DFT results

formula & symmetry & method & result \\
\hline
tetragonal SrAgP & I4_1md & DFT (r2SCAN) & hole eff. mass (ab plane) 0.43 m₀; c-axis hole effective mass 0.85 m₀ \\
monoclinic CsSrVSe4 & P2_1/m & r²SCAN+rVV10 & heat of formation -1.45 eV/atom \\
tetragonal Ca3AgGa2 & P4/mmm & DFT (r2SCAN) & ratio of absorption cross-section to particle volume for a small sphere suspended in water at wavelengths of 400 to 700 nm 33 μm²/μm³; ratio of absorption cross-section to particle volume for a small sphere suspended in water at wavelengths of 700 to 1350 nm 4.8 μm²/μm³ \\
monoclinic La2Ni7Al3 & P2/m & DFT (r2SCAN) & compression modulus 126 GPa \\
orthorhombic Sr2In3 & Cmce & DFT (r2SCAN) & reflectivity at 450 nm 58 %; reflectivity at 550 nm 60 %; reflectivity at 633 nm 61 %; reflectivity at 650 nm 60 % \\
tetragonal NaMg4(AsO4)3 & I-42d & DFT (r2SCAN) & nearest-neighbour As–O distance 1.69 angstrom; nearest-neighbour Mg–O distance 2.02 angstrom; nearest-neighbour Na–O distance 2.32 angstrom \\
orthorhombic BaEuGa4O8 & Imm2 & DFT (r2SCAN) & V_zz(Ba) -11.5 ×10²¹ V/m²; asymmetry parameter of the electric field gradient at Ba 0.12; unsigned quadrupole coupling constant (QCC) of Ba 65.5 MHz; highest Ba NQR frequency 32.8 MHz; V_zz(Eu) -12.3 ×10²¹ V/m²; asymmetry parameter of the electric field gradient at Eu 0.56 \\
tetragonal CaPd9Sb2 & P4/mmm & DFT (r2SCAN) & ε′(633 nm) -4.9; imaginary relative permittivity (2nk) at 633 nm 26 \\
rhombohedral Pb2YUS6 & R3 & r²SCAN+rVV10 & largest sphere-integrated spin magnetic moment 1.19 Bohr magnetons \\
monoclinic Ti4Ir2Zn3 & C2/m & DFT (r2SCAN) & average QTAIM charge of Ti 1.39 e; average QTAIM charge of Ir -2.29 e; average QTAIM charge of Zn -0.33 e \\
monoclinic C15H15BrN4 & P2_1/m & r²SCAN+rVV10 & V_zz(Br) 2.16 ×10²¹ V/m²; asymmetry parameter of the electric field gradient at Br 0.08; unsigned quadrupole coupling constant (QCC) of Br 16.1 MHz; highest Br NQR frequency 8.07 MHz \\
triclinic Pt6Cu5 & P1 & DFT (r2SCAN) & average QTAIM atomic volume of Pt 16.3 Å3; average QTAIM atomic volume of Cu 10.7 Å3 \\
MgPd5P2 & Immm & DFT (r2SCAN) & shear modulus of elasticity 25.2 GPa; Young's modulus 71.0 GPa; ν 0.41; density 8.14 g/cm3; hydrostatic bulk modulus 125 GPa; universal elastic anisotropy index 2.8 \\
La3Rh2IrSn3 & P-62m & DFT (r2SCAN) & reflectivity at 450 nm 51 %; reflectivity at 550 nm 49 %; reflectivity at 633 nm 47 %; reflectivity at 650 nm 48 % \\
TlSr2YCu2O7 & Pmm2 & DFT (r2SCAN) & electron DOS effective mass 2.6 m₀; CB effective density of states at room temperature 1e+20 cm^-3; energy difference from the first conduction band to the next with the same spin 0.00 eV; m_h* 0.58 m₀; hole DOS effective mass 3.1 m₀; effective DOS N_v (T = 300 K) 1.4e+20 cm^-3 \\
trigonal Rb3TlTe2O8 & P-3m1 & DFT (r2SCAN) & r2SCAN-calculated gap in the absence of spin-orbit effects 2.73 eV \\
Cs2KNp3S8 & R3m & r²SCAN+rVV10 & hole eff. mass (ab plane) 3.9 m₀; c-axis hole effective mass 4.7 m₀ \\
monoclinic Mg3PtO2(BO3)2 & C2/m & DFT (r2SCAN) & occupation n_5d per Pt atom 7.7; centre of gravity of the occupied Pt 5d states with respect to the top of the valence band -3.42 eV; occupation n_2p per B atom 1.0; centre of gravity of the occupied B 2p states with respect to the top of the valence band -4.78 eV; occupation n_2p per O atom 5.1; centre of gravity of the occupied O 2p states with respect to the top of the valence band -3.38 eV \\
SrAc2S4 & I-42d & r²SCAN+rVV10 & occupation n_6d per Ac atom 1.8; occupation n_5f per Ac atom 0.5; centre of gravity of the occupied Ac 5f states with respect to the top of the valence band -2.61 eV; occupation n_3p per S atom 4.8; centre of gravity of the occupied S 3p states with respect to the top of the valence band -1.59 eV \\
Nb2Ru2In & Cmcm & DFT (r2SCAN) & ε_2 at 3 eV excluding the intraband (Drude) term 25; ε_2 at 5 eV excluding the intraband (Drude) term 12 \\
orthorhombic CaLaAu2 & Amm2 & DFT (r2SCAN) & total DOS at the Fermi energy calculated with SOC 0.67 per eV per atom \\
NdAuSb & P63/mmc & DFT (r2SCAN) & resistivity–mean free path product along the worst axis 409 ×10⁻¹⁶ Ω m² \\
Heusler LuCu2In & - & DFT (r2SCAN) & ε′(633 nm) -1.3; imaginary relative permittivity (2nk) at 633 nm 18 \\
triclinic Ca2Cu(Te2O4F2)(TeO3)2 & P-1 & r²SCAN+U & average QTAIM charge of Ca 1.65 e; average QTAIM charge of Cu 1.22 e; average QTAIM charge of Te 2.37 e; average QTAIM charge of O -1.25 e; average QTAIM charge of F -0.77 e \\
monoclinic BaCuCl3 & P2_1/c & r²SCAN+rVV10 & unsigned quadrupole coupling constant (QCC) of Cu 55.6 MHz; highest Cu NQR frequency 27.9 MHz \\
tetragonal RbK2OsO4 & I-4m2 & DFT (r2SCAN) & E_coh (SOC) 4.22 eV/atom \\
triclinic In5Ga2Sn & P-1 & DFT (r2SCAN) & In-5s N(E_F) per eV per In atom 0.097; In-5p N(E_F) per eV per In atom 0.28; Ga-4s N(E_F) per eV per Ga atom 0.078; Ga-4p N(E_F) per eV per Ga atom 0.31; Sn-5s N(E_F) per eV per Sn atom 0.062; Sn-5p N(E_F) per eV per Sn atom 0.49 \\
orthorhombic Ba2CdTe3 & Pnma & r²SCAN+rVV10 & electron DOS effective mass 0.54 m₀; CB effective density of states at room temperature 9.9e+18 cm^-3; energy difference between the first and second conduction bands 0.00 eV; m_h* 0.94 m₀; hole DOS effective mass 1.1 m₀; effective DOS N_v (T = 300 K) 2.7e+19 cm^-3 \\
monoclinic Cs2RuF8 & C2/m & DFT (r2SCAN) & nearest-neighbour Ru–F distance 1.86 angstrom; shortest F–F bond length 1.97 angstrom; nearest-neighbour Cs–F distance 2.91 angstrom \\
monoclinic Fr2TeO2F4 & C2/m & r²SCAN shifted to the HSE06 gap & index of refraction at 589 nm for light polarized 28° from the c-axis 1.59; real part of the refractive index for E ∥ b at 589 nm 1.61; refractive index at 589 nm in a direction 31° from the a axis 1.69 \\
MnSiTe3 & R-3 & r²SCAN+rVV10 & shortest Si–Si bond length 2.29 angstrom; nearest-neighbour Si–Te distance 2.51 angstrom; nearest-neighbour Mn–Te distance 2.84 angstrom \\
tetragonal SrSc4Zn5 & P4/mmm & DFT (r2SCAN) & shear modulus of elasticity 41.6 GPa; Young's modulus 103 GPa; ν 0.24; density 4.91 g/cm3; hydrostatic bulk modulus 66.8 GPa; universal elastic anisotropy index 0.83 \\